First-principles data

4H-silicon carbide, pair made of oxygen at the carbon position and a silicon vacancy, 4H structure, charge state -2, at the silicon site coordinated by 4 C at 1.88 to 1.89 Å and the carbon site coordinated by 4 Si at 1.88 to 1.90 Å / r2SCAN (remark: such values missed their lab check) / carbon 1s initial-state chemical shift in binding energy, referenced to the perfect lattice and averaged over the 2 atoms in the lower-valued of 2 distinct sets lying 2.6 Å from the centre of the defect -2.50 eV / initial-state chemical shift of the carbon 1s binding energy, referenced to the perfect lattice, for the atom with the higher value of 2 distinct kinds lying 2.6 Å from the centre of the defect -2.34 eV / initial-state C 1s core-level binding-energy shift relative to the perfect crystal, averaged over 2 atoms 3.6 Å from the defect center -0.32 eV / initial-state C 1s core-level binding-energy shift relative to the perfect crystal, averaged over 2 atoms 3.7 Å from the defect center -0.39 eV